Computed values

## BaIr2In5 [Immm], (110) surface
DFT-r2SCAN results
vacuum work function: 3.21 eV

## Zn$_{3}$GdN$_{3}$ [P6$_{3}$/mmc]
DFT-r2SCAN results
average volume per atom: 12.5 Å3/atom